Computed values

At the HSE06 on r2SCAN geometries level, a Ga atom (bonded to 4 O at 1.80 to 1.88 Å) (the 2nd highest in coupling of 3 such) in non-crystalline InGaZnO4 (sample 3, generated by quenching, no defect introduced) (remark: such values missed their lab check; a learned potential made the glass) shows a gallium-71 quadrupolar coupling C_Q of 17.3 MHz.